{"compound": "non-crystalline Al2O3 with 7.2 surface OH groups per square nanometer", "system": "reaction Mo(CO)6 → Mo(CO)5* + CO at a full inhibitor layer of hexanethiol (bound by HexSH + OH* → C6H13S* + H2O; 4.5 per nm²), A = 1.11 nm² per cell", "method": "r2SCAN+rVV10", "remark": "not checked against measurements; from a constrained structure, not a true saddle; one patch of a glass that a learned potential made; the slab has a lower form", "energy of the transition state with respect to the separated reactants [eV]": 4.56, "ETS − EIS, with the adsorbed state as initial state (IS) [eV]": 5.01}
{"compound": "H-terminated Si(111) (one H per surface Si atom)", "system": "etch step (*Si)GeH2(OH) + H2O(g) → *SiH + GeH2(OH)2(g) (H2O breaking the last Ge-Si back bond), simulation cell of 1.15 nm²", "method": "HSE06-D3(BJ)//r2SCAN+rVV10", "remark": "its k-points omit Γ, so the gap may be too wide; the reference surface relaxed to a lower form", "calculated thin-slab bandgap (before the etch step, surface states included) [eV]": 1.85, "energy of the highest occupied state of the initial slab, referenced to vacuum [eV]": -5.56, "vacuum-referenced lowest unoccupied eigenvalue of the slab prior to the step [eV]": -3.70, "calculated HOMO–LUMO gap of the thin slab at the transition state, including surface states [eV]": 1.85, "calculated thin-slab E_gap incl. surface states after reaction and desorption of any volatile product [eV]": 1.85, "slab HOMO energy vs. vacuum after reaction, with any gas-phase product removed [eV]": -5.27}
{"compound": "α-cristobalite SiO2(101) slab with single (Q3) silanols at a coverage of 4.9 nm⁻²", "system": "C atom (in a molecule with no bond to the surface; bonded to H, 2 C and Ru; C-C 1.44 to 1.52 Å, C-Ru 2.16 Å; one of 4 alike) of intact adsorbed (benzene)(1,3-cyclohexadiene)ruthenium, areal coverage of 0.61 per square nanometer", "method": "HSE06 ΔSCF on r2SCAN+rVV10 geometries", "remark": "not checked against measurements", "core-level C 1s binding-energy shift (relative to C bonded to H, 2 C and Ru in gaseous Ru(C6H6)(chd), 1.43, 1.52 and 2.16 Å from its heavy neighbours) [eV]": 0.24}
{"compound": "SiCl(CH3)2* fragmentation step giving SiClCH3* + CH3* on an Cu(111) slab", "method": "harmonic transition-state theory on rev-vdW-DF2", "remark": "this method missed its lab check on barriers", "log10 of the forward rate constant in s⁻¹ at 200 °C": 0.2, "log10 of the forward rate constant in s⁻¹ at 300 °C": 2.4, "log10 of the forward rate constant in s⁻¹ at 400 °C": 3.9, "log10 of the backward rate constant in site⁻¹ s⁻¹ at 300 °C and unit coverages": 9.2}
{"compound": "O_ad on the Co/Si-terminated (100) facet of CoSi", "method": "optB88-vdW//rev-vdW-DF2", "remark": "the same calculation in rev-vdW-DF2 missed its lab check", "ΔEf [H2O(g)/H2(g) reference] [eV]": -0.57}
{"compound": "one Sb atom on free-standing pristine hexagonal bilayer SiO2", "method": "r2SCAN+rVV10", "remark": "not checked against measurements; the top is a crossing of two electronic states; assumes that the spin changes freely", "through-plane migration barrier across the sheet from the landing site [eV]": 2.70}
{"compound": "a-InGaZnO4 at a low density of 5.24 g/cm³", "system": "H atom (neighbours Ga at 1.52 Å (which has 3 O), Zn at 1.94 Å (4 O); nearest O at 2.05 and 2.73 Å) at an O vacancy holding one H (charge -1; as H on metal; the missing O was bonded to 1 In, 2 Ga and 1 Zn; nearest metals Zn at 1.6 Å, In at 2.0 Å, Ga at 2.3 Å, In at 3.2 Å and Ga at 3.4 Å)", "method": "r2SCAN meta-GGA", "remark": "such values missed their lab check, which had only other elements; a learned potential made the glass; it may ionize in a larger cell; metals trap two of the electrons, and in HSE06 such forms are almost never as stable as charge +1", "²H NMR quadrupolar coupling parameter C_Q [MHz]": 0.085, "asymmetry parameter η of the electric field gradient tensor": 0.19}
{"compound": "gas-phase protolysis Ru(dmpd)2 + HCl → Ru(dmpd)Cl + Hdmpd", "system": "Hdmpd: 2,4-dimethyl-1,3-pentadiene, dmpd: 2,4-dimethylpentadienyl", "method": "transition-state theory with Eckart tunneling on PBE0-D3(BJ)//ωB97X-D3(BJ)", "remark": "the same calculation in ωB97M-V missed its lab check on rates", "log₁₀ of the rate coefficient in cm³ molecule⁻¹ s⁻¹ at 100 °C in the high-pressure limit": -19.5, "log₁₀ of the rate coefficient in cm³ molecule⁻¹ s⁻¹ at 200 °C in the high-pressure limit": -18.2, "log₁₀ of the rate coefficient in cm³ molecule⁻¹ s⁻¹ at 300 °C in the high-pressure limit": -17.3, "log₁₀ of the rate coefficient in cm³ molecule⁻¹ s⁻¹ at 400 °C in the high-pressure limit": -16.7}
{"compound": "monoclinic HfO2", "space_group": "P21/c", "system": "interstitial B, net spin 1 μB at charge +2 and 0 μB at charge +1, in a metastable form at charge +1", "method": "DD-r2SCAN + one-dimensional multiphonon theory with HSE06 coupling", "remark": "one charge is never the lowest (negative U); other routes probably dominate; near or past the s-wave limit, so it only shows fast capture; such values missed their lab check badly, and real capture can be far faster", "electron-capture cross section of the +2 charge state at 300 K, direct multiphonon process [cm²]": 1.3e-15}
{"compound": "(0001) surface of β-Si3N4 covered by 6.0 NH2 and 6.0 NH per nm²", "system": "reaction N-H* + N-SiH(NMe2)2* → (N)2SiH(NMe2)* + HNMe2 (later ligand exchange; following N-H* + SiH(NMe2)3 → N-SiH(NMe2)2* + HNMe2; the grafted Si is bonded to one NH of the surface), A = 1.50 nm² per surface cell", "method": "transition-state theory on ωB97M-V//r2SCAN+rVV10", "remark": "r2SCAN+rVV10 missed its lab check on barriers; a lower path may exist; may be largely strain", "log10[k(100 °C)/s⁻¹]": -20.6, "log10[k(200 °C)/s⁻¹]": -13.7, "log10[k(300 °C)/s⁻¹]": -9.2, "log10[k(400 °C)/s⁻¹]": -6.1}
{"compound": "solution-phase reaction H3PO4 + SiH3(OSiH3) → P(O)(OH)2(OSiH3) + SiH3(OH) (solvent: water)", "system": "purely implicit solvation in pure water, undissociated molecules at 1 M", "method": "ωB97M-V/C-PCM//B3LYP-D4", "remark": "checked against only a few measurements", "ΔrG(25 °C) [kJ mol⁻¹]": 10.6}
{"compound": "the aqueous cleavage of the Ge-O bond of Ge(OH)3-OSi(OH)3 (a cluster model of SiGe's oxide) by HF with H3O⁺", "system": "3 further explicit waters, etchant at 1 mol/L, its parts already together, associative path", "method": "ωB97M-V/C-PCM//B3LYP-D4", "remark": "this method missed its lab check", "relative Gibbs energy of the post-reaction complex (25 °C, separated reactants as zero) [kJ mol⁻¹]": 26.9}